Calculated properties

We ran r2SCAN on HSE06 geometries on the yttrium-copper pair (Y_Hf–Cu_i) in monoclinic HfO2 (charge +1, spin 1/2, about C1 symmetry, nucleus: Cu with 4 O at 1.90 to 1.92 Å and 2 Hf at 2.55 Å, part of the defect and with the most spin) and found that its spin-up minus spin-down electron count in the atom's Voronoi cell is 0.564 electrons.
We ran LAK on r2SCAN geometries on a Zn atom (bonded to 4 O; 2.24 Å from the defect) at an O vacancy (charge +2; the missing O was bonded to 1 Ga and 3 Zn; nearest metals Zn at 2.2 Å, Ga at 2.2 Å, Zn at 2.2 Å, Zn at 2.6 Å and Ga at 3.2 Å) in a-In–Ga–Zn–O with cation ratio In:Ga:Zn = 2:1:3 (remark: such values missed their lab check; a learned potential made the glass; includes a lasting rearrangement of the glass) and found that its ⁶⁷Zn C_Q is 48.7 MHz.
When the gas-phase abstraction pathway from AlH(CH3)2 + Br to AlH(CH2)(CH3) + HBr is calculated with transition-state theory with Eckart tunneling on ωB97M-V//ωB97X-D3(BJ) (remark: the pair may be trapped as a complex), the log10 per-collision reaction probability (HPL, 100 °C) is -7.3, the log10 per-collision reaction probability (HPL, 200 °C) is -6.1, the log10 per-collision reaction probability (HPL, 300 °C) is -5.3 and the log10 per-collision reaction probability (HPL, 400 °C) is -4.6.
When an In atom (with a share of the trapped electrons; neighbours O at 2.18, 2.24, 2.25 and 2.36 Å; nearest metal In at 3.08 Å; 1.6 Å from the defect) at an O vacancy holding one H (charge -1; as H on metal; the missing O was bonded to 2 In and 2 Ga; nearest metals In at 1.6 Å, In at 2.0 Å, Ga at 2.2 Å, Ga at 3.0 Å and Ga at 3.3 Å) in a-InGaO (In:Ga = 2:1) is calculated with HSE06 ΔSCF on r2SCAN geometries (remark: not checked against measurements; a learned potential made the glass; it may ionize in a larger cell; metals trap two of the electrons, and in HSE06 such forms are almost never as stable as charge +1; includes a lasting rearrangement of the glass; without the cell's charged background, about 0.2 eV higher per unit of positive charge), the ΔBE(In 3d) relative to the In mean in the defect-free film is -0.85 eV.